Crystal; Symmetry; Case; Theory; Remark; Minimum direct gap from r²SCAN-based G₀W₀ [eV]; Energy difference between the lowest direct and fundamental quasiparticle gaps (G₀W₀, r²SCAN starting point) [eV]; experiment
orthorhombic YF3; Pnma; start: r²SCAN; G0W0@r2SCAN; -; 12.26; 0.00; -
MgBeTe2; I-42d, no. 122; start: r²SCAN; G0W0@r2SCAN; -; 3.53; 0.00; -
Y2O2(O2); C2/m; start: r²SCAN; G0W0@r2SCAN; -; 6.63; 0.22; -
Mg2ZrO4; C2/m, no. 12; start: r²SCAN; G0W0@r2SCAN; -; 6.60; 0.00; -
TlYTe4; P4/nbm, no. 125; start: r²SCAN; G0W0@r2SCAN; -; 1.77; 1.03; -
Ba2Ti3Ta4O18; P2_1/c, no. 14; -; G0W0@r2SCAN; -; 5.00; 0.07; -
Dy2O3; Ia-3; -; G0W0@r2SCAN; 4f levels left out; 6.09; 0.03; band gap 4.9 eV
calcite-type InBO3; R-3c, no. 167; start: r²SCAN; G0W0@r2SCAN; -; 6.07; 0.50; -